Computed values

## O-vacancy defect near the interface of an amorphous HfO₂ film on amorphous InGaZnO₄, at a depth of 4.4 Å in amorphous HfO₂ from interface 2, 3-fold coordinated by Hf
TASK results
remark: one site in one model; shallow levels aren't counted; a lower structure may be missing
q for E_VBM ≤ E_F ≤ E_CBM in a-InGaZnO₄: 2 e

## Sn on Ga's site near the interface of amorphous SiO₂ on amorphous InGaZnO₄ (model 2), depth in a-InGaZnO₄ = 3.9 Å, relative to interface 1
r²SCAN results
remark: one site in one model; shallow levels aren't counted
q for E_VBM ≤ E_F ≤ E_CBM in a-InGaZnO₄: 1 e

## near-interfacial V_O defect with one H atom added, a-Al₂O₃ on a-InGaZnO₄, depth in a-Al₂O₃ = 1.4 Å, relative to interface 2
HSE06 results
remark: one site in one model; shallow levels aren't counted; the passivant doesn't stay bonded at the defect; includes a wider rearrangement of the stack; its depth differs with its charge
q for E_VBM ≤ E_F ≤ E_CBM in a-InGaZnO₄: 3 e